When Sc$_5$Mg$_2$Hf in I4/mmm, tetragonal is calculated with r2SCAN, the L* is 80, the color coordinate a* is -1, the CIE 1976 b* coordinate is 5 and the chroma C* is 5.

We ran r2SCAN on Sr3Ag4Sn4 in Immm and found that its Re ε$_r$ at 633 nm wavelength is -4.9 and its imaginary part of the dielectric function at 633 nm is 12.